Calculated properties

formula & space group & system & method & remark & result \\
\hline
LiIr3 & Imm2 & (011) top surface, current along [100], single crystal with fully diffuse surfaces & r2SCAN + a Boltzmann size-effect model & not checked against measurements; its bulk resistivity comes from a calculation that missed its lab check & thin-film resistivity at 295 K (5 nm thick) 11.5 μΩ cm; thin-film resistivity at 295 K (10 nm thick) 10.3 μΩ cm; thin-film resistivity at 295 K (20 nm thick) 9.61 μΩ cm \\
Lu$_2$Ni$_2$In & Cmmm & (011) surface on top, [100] current flow, single-crystal, purely diffuse surfaces, a the shorter of the a and b axes & r2SCAN + a Boltzmann size-effect model & not checked against measurements; its bulk resistivity comes from a calculation that missed its lab check & thin-film resistivity at 295 K (5 nm thick) 14.5 μΩ cm; thin-film resistivity at 295 K (10 nm thick) 12.4 μΩ cm; thin-film resistivity at 295 K (20 nm thick) 11.3 μΩ cm \\
Nb$_3$B$_4$ & Immm & J ∥ [010] on (101), single crystal, Fuchs-Sondheimer-type diffuse surfaces with p = 0 & r2SCAN + a Boltzmann size-effect model & not checked against measurements; its bulk resistivity comes from a calculation that missed its lab check & thin-film resistivity at 295 K (5 nm thick) 24.7 μΩ cm; thin-film resistivity at 295 K (10 nm thick) 17.6 μΩ cm; thin-film resistivity at 295 K (20 nm thick) 13.8 μΩ cm \\
Lu2Ni2Al & Immm & averaged over orientations, single crystal with fully diffuse surfaces & r2SCAN + a Boltzmann size-effect model & not checked against measurements; its bulk resistivity comes from a calculation that missed its lab check & thin-film resistivity at 295 K (5 nm thick) 43.7 μΩ cm; thin-film resistivity at 295 K (10 nm thick) 34.6 μΩ cm; thin-film resistivity at 295 K (20 nm thick) 29.9 μΩ cm; thin-film resistivity at 295 K (50 nm thick) 27.2 μΩ cm \\